{"formula": "cubic NbPtIn", "sg": "F-43m", "xc": "r²SCAN", "ΔH_f [eV atom⁻¹]": -0.56}
{"formula": "C14 Mo2Co3Si", "xc": "PBEsol", "average volume per atom [Å³ per atom]": 11.7}
{"formula": "tetragonal KBa3Sn2TaO10", "sg": "I4mm", "xc": "r²SCAN", "average volume per atom [Å³ per atom]": 14.8}
{"formula": "orthorhombic Fe6GeSb3", "sg": "Cmcm", "xc": "r²SCAN", "total magnetic moment per atom [Bohr magnetons per atom]": 1.57}
{"formula": "monoclinic Cr3Ti2WO16", "sg": "P21/m", "xc": "r2SCAN+rVV10", "total magnetic moment per atom [Bohr magnetons per atom]": 0.00}
{"formula": "rhombohedral Lu2Zr11C12", "sg": "R-3m", "xc": "r²SCAN", "total magnetic moment per atom [Bohr magnetons per atom]": 0.00}
{"formula": "triclinic Ba2B2O5 (barium pyroborate)", "sg": "P-1", "xc": "r²SCAN", "percentage area of the main crystallographic form in the equilibrium habit [%]": 33, "flatness of the equilibrium crystal shape": 1.5, "elongation ratio of the Wulff shape": 1.06}
{"formula": "rhombohedral CsRhTe2", "sg": "R-3m", "xc": "G0W0 with spin-orbit coupling", "computed band gap E_g [eV]": 1.13}